AlZn<sub>2</sub>LiSe<sub>4</sub> (space group I-4) / PET-MAD-S 1.6 (machine-learned potential) / bulk modulus 50 GPa
Cs2PdF3Cl (space group Amm2) / DFT-PBEsol / bulk modulus 16 GPa